Calculated properties

crystal  case  method  remark  areal density of contacts from the film's Hf to the electrode's Al [per nm²]  shortest length of contacts from the film's Hf to the electrode's Al [Å]  mean length of contacts from the film's Hf to the electrode's Al [Å]  areal density of contacts from the film's Zr to the electrode's Al [per nm²]  shortest length of contacts from the film's Zr to the electrode's Al [Å]  mean length of contacts from the film's Zr to the electrode's Al [Å]
RuAl(110)/Pca2_1-Hf$_{0.5}$Zr$_{0.5}$O$_2$(001)/RuAl(110) heterostructure under short-circuit boundary conditions  8 cation planes thick, ordered alloy, CsCl-type RuAl strained to fit the film, abrupt single-domain model, polarization counted from cubic fluorite, with 1/2 F added for each outermost cation at its top interface, polarized away from the top interface, at the interface that the polarization points away from  r²SCAN+rVV10  not checked against measurements  3.8  3.13  3.39  3.8  3.17  3.40